First-principles data

At the r²SCAN level, ordered Cs0.5Li0.5Cl (space group #129) shows a calculated density of 3.082 g/cm^3, a ⟨dNN⟩ of 2.678 Å, a unit-cell edge length a of 4.900 Å, a unit-cell parameter c of 9.458 Å and a mean distance between the lithium site and the 5 closest atoms of 2.522 Å.
According to GGA-PBEsol, ordered Si0.1Ge0.9 (space group #119) (uniaxial strain ε = +0.8% along [110]) has an E_strained − E_unstrained of 0.433 meV/atom and a longitudinal stress in uniaxial tension (+) or compression (−) of 0.776 GPa.
At the r²SCAN level, the yttrium bismuth oxide Y6BiO12 (space group #148) (-4.5% equibiaxial strain in (11-20)) shows a lowest zone-center optical phonon frequency (negative if imaginary) of 112.6 cm-1.
At the r2SCAN+D3(BJ)-ATM level, the magnesium cadmium zinc selenide Mg2CdZnSe4 (space group #25) shows a maximum phonon frequency at Γ (simulation cell) of 298.7 cm-1.
At the optB88-vdW level, L21 Ru2TiGe (+5.4% [110]/[001] shear strain) shows a N(E) within ~0.2 eV of EF of 0.074 states/eV per atom, an E_strained − E_unstrained of 13.56 meV/atom and a τ of 5.739 GPa.
According to PET-OMAD-S (machine-learned potential), Al2GaPN2 (space group #156) has a formation energy from the elements of -0.8 eV atom⁻¹.
At the HISS level, CsK3H4 (space group I4/mmm) (+2.4% biaxial strain in the (001) plane) shows a calculated VBM–CBM gap of 4.0 eV.
At the MACE-MPA-0 (machine-learned potential) level, CuLi4KO2Se (space group #123) shows a B0 of 43 GPa.